crystal, symmetry, case, method, result
Ba3FeBi2O9, P-3m1, -, r²SCAN, electronic DOS in a window of about ±0.4 eV centered on the Fermi energy 0.083 states/eV per atom; DOS spin polarization near EF -22.38 %; highest spin moment of any atom 3.872 Bohr magnetons
Au2AgIn2Sn, P-4m2, (001)-plane biaxial strain: -0.75%, r²SCAN, computed band gap 0.0 eV
CdMg2S2Se, R3m, at p = 8 GPa, OFR2, computed min. direct gap 2.061 eV
Sr2Pd2Mn2SiGe3, C2, -, HSE06, electronic DOS in a window of about ±0.4 eV centered on the Fermi energy 0.343 states/eV per atom; DOS spin polarization near EF 14.85 %; highest spin moment of any atom 4.255 Bohr magnetons
TiSi5Mo2Ru4, I4/mmm, -, HISS, mean atomic volume 13 Å3/atom
MgYAu2Cd2, P-3m1, -, r²SCAN, mean atomic volume 21 Å3/atom
MoNi, Pmma, shear strain of +2.25% between the [001] and [100] directions, revTPSS, electronic DOS in a window of about ±0.2 eV centered on the Fermi energy 0.887 states/eV per atom; average Fermi velocity 3.248 10⁵ m/s
YGe2TaO8, I-4m2, -, SCAN, mean atomic volume 12 Å3/atom